Simulation summary

CsPrF4 (space group Pnma) by r2SCAN+rVV10 (remark: 4f moments left out) => magnetic moment per atom 0.00 μB per atom
Ag₃NbS₄ (space group P4̄3m) by r2SCAN+rVV10 => shear elastic modulus 11 GPa, modulus of elasticity in tension 30 GPa
Pr2SeS2 (space group Pnma) by HSE06 (remark: 4f levels left out) => theoretical lowest direct bandgap 1.18 eV, theoretical electronic band gap E_g with SOC included 1.13 eV
GdAl (space group Pbcm) by r2SCAN => mean atomic volume 24.2 Å³ per atom